Computed values

alpha-BaAl2Ge2 by DFT-r2SCAN -> G 39 GPa, E 95 GPa
FeCoB8 in No. 10 by DFT-r2SCAN -> G 185 GPa, E 451 GPa
K3Sc3PoSe5 in No. 8, V_Se^{×} by DFT-r2SCAN -> M_tot(with vacancy) − M_tot(pristine) 0.00 μB
Co3NiGe4(10-1) surface in No. 6 by DFT-r2SCAN -> γ_surf 1.69 J m-2
Sr4Cd2As2Se3 in No. 164 by G0W0 with spin-orbit coupling -> calculated VBM–CBM gap 1.71 eV
WGa4 in Im-3m by DFT-r2SCAN -> bulk elastic modulus 105 GPa
Bi2GeS4(0001) surface in No. 166 by r2SCAN+rVV10 -> CBM depth below vacuum (semi-local functional) 5.13 eV, ionization potential (semilocal DFT) 5.92 eV
Ca5Zn12GaSb12 in No. 162 by HSEsol -> theoretical density 5.66 g/cc, energy relative to the most stable decomposition products 31 meV atom⁻¹
Hf2Ti4N5 in C2/m by DFT-r2SCAN -> calculated VBM–CBM gap 0.00 eV
CrFe2Pd4 in No. 12 by DFT-r2SCAN -> G 67 GPa, E 178 GPa
Ag2MnSiO4 in No. 31 by r2SCAN+rVV10 -> volume 13.1 A^3/atom
FeIr4Ga3 in No. 146 by DFT-r2SCAN -> net spin moment 0.56 μ_B/atom